PBEsol on HSE06 geometries predicts that Si on Zn's site with added H (charge +1; 2.6 Å into the amorphous InGaZn4O7 from the interface; nearest its centre are O at 1.1 Å, H at 1.3 Å and Si at 1.3 Å) in a stack of amorphous Al$_2$O$_3$ on an amorphous InGaZn$_4$O$_7$ substrate (remark: atoms' shifts narrowly missed their lab check; one small model of the interface; includes a wider rearrangement of the stack) has an initial-state Zn 2p binding-energy shift caused by the defect (one atom 3.6 Å from the defect's centre) of 0.91 eV, an initial-state Ga 2p binding-energy shift caused by the defect (one atom 3.7 Å from the defect's centre) of 0.82 eV, an initial-state Zn 2p binding-energy shift caused by the defect (one atom 3.7 Å from the defect's centre) of 1.10 eV, an initial-state Zn 2p binding-energy shift caused by the defect (one atom 4.0 Å from the defect's centre) of 0.44 eV and an initial-state O 1s binding-energy shift caused by the defect (one atom 4.0 Å from the defect's centre) of 0.29 eV. PBEsol on HSE06 geometries gives an O vacancy with added 2 H (charge +4; 1.2 Å into the amorphous InGaZn4O7 from the interface; nearest its centre are O at 1.4 Å, H at 1.7 Å and Zn at 2.0 Å) in a stack of amorphous HfO$_2$ on an amorphous InGaZn$_4$O$_7$ substrate (remark: atoms' shifts narrowly missed their lab check; one small model of the interface; includes a wider rearrangement of the stack; the passivant doesn't stay bonded at the defect) an initial-state Zn 2p binding-energy shift caused by the defect (one atom 2.8 Å from the defect's centre) of 0.59 eV, an initial-state O 1s binding-energy shift caused by the defect (one atom 2.9 Å from the defect's centre) of 1.00 eV, an initial-state Ga 2p binding-energy shift caused by the defect (one atom 3.0 Å from the defect's centre) of 0.60 eV, an initial-state Zn 2p binding-energy shift caused by the defect (one atom 3.2 Å from the defect's centre) of 0.65 eV, an initial-state O 1s binding-energy shift caused by the defect (one atom 3.3 Å from the defect's centre, the lower in value of 2 sorts there) of 0.39 eV and an initial-state O 1s binding-energy shift caused by the defect (one atom 3.3 Å from the defect's centre, the higher in value of 2 sorts there) of 0.69 eV.